Simulation summary

formula	space group	system	functional	remark	result
hexagonal Sb2Te	P-3m1, #164	substitutional Ca on the Sb site (Ca_Sb) (site 1 of 3), 1 out of 24	SCAN+rVV10	-	density of states within about 0.4 eV of the Fermi energy 0.277 states/eV per atom
AlLiSi2O6	C222, #21	neutral O-site vacancy (V_O) (2-fold site), 40-atom host supercell, chemical potentials taken from the elemental phases	optB88-vdW	doubtful: it includes the strain energy of another functional's geometry	E_f 5.72 eV
Ge6Si9Sb	C2/m, #12	large pair separation	PET-OMat-S (machine-learned potential)	-	defect–defect interaction energy (negative if attractive) 0.143 eV
IrRuYB2	I-4m2, #119	substitutional Ag on the Ru site (Ag_Ru), 1 out of 5	DFT (PBEsol)	-	substitution energy 1.87 eV
Bi4Ni3CoZr4	P-43m, #215	-	r2SCAN meta-GGA	-	calculated energy band gap 0.00 eV
Zn4MgS3Te2	R3m, #160	(11-20) facet, film thickness 4.0 Å	OFR2	-	ionisation energy 5.97 eV
NaNdSe2	R-3m	(11-20) surface, 4.2 Å film	DFT (PBEsol)	-	net magnetic moment μ 0.75 μB per atom
La2MoO6	I41/acd	Fe substituting for Mo, 1 in 4	DFT (PBEsol)	-	net spin magnetization integrated over the cell 2 μB; maximum local spin moment 1.261 μB
Rh6VMg5	Cmmm, #65	(010) facet, film thickness 6.5 Å	vdW-DF-C09	doubtful: it includes the strain energy of another functional's geometry	surface energy γ 1.83 J m⁻²
ZrNbMo	Imma	W substituting for Mo, 8.33% W	r2SCAN meta-GGA	-	lattice parameter a 5.365 Å; unit cell dimension b 5.574 Å; c 7.697 Å; mean dopant–neighbour distance over the 6 closest atoms 2.722 Å; relative change in volume per atom 0.059 %
RhTa	Pmma, #51	-	DFT (PBEsol)	-	lattice parameter a 13.62 Å; unit cell dimension b 2.839 Å; c 4.778 Å; mass per unit volume 15.31 g/cm³; mean nearest-neighbor separation 2.736 Å; shortest interatomic contact 2.727 Å
AgCoY4	C2/c, #15	-	rMS-RPBEl	doubtful: it includes the strain energy of another functional's geometry	ΔEf -0.16 eV per atom